Within r2SCAN, monoclinic PtTaS4 (P2/m, #10) (P = 1 GPa) is found to have a density of states within about 0.2 eV of the Fermi energy of 0.533 states/eV per atom.